Computed values

formula & symmetry & case & method & remark & isotropic ⁴³Ca hyperfine coupling a [MHz] & axial ⁴³Ca hyperfine coupling b (A∥ = a + 2b) [MHz] \\
\hline
AlN & - & defect pair of Ca at the Al position and Li at the Al position (CaAl–LiAl), charge -2, spin 1/2, about Cs symmetry, nucleus: Ca with 5 N at 2.16 to 2.78 Å, part of the defect, 2.16 Å from the atom with the most spin & HSE06 hybrid DFT & the isotropic part lacks core polarization & -22.2 & -7.28 \\
alpha-Al₂O₃ & No. 167 & defect pair of Ca at the Al position and Zn at the Al position (CaAl–ZnAl), charge -1, spin 1/2, about C1 symmetry, nucleus: Ca with 6 O at 2.08 to 2.34 Å, part of the defect, 4.11 Å from the atom with the most spin & r²SCAN on HSE06 geometries & the isotropic part lacks core polarization & -9.39 & -3.39 \\